Simulation summary

Calculations on the (10-10) surface of TiNb2Ru3 (space group P-3m1) (3.8 Å film) with vdW-DF3-opt2 (remark: doubtful) yield a density of states within about 0.2 eV of the Fermi level of 0.933 states/eV per atom.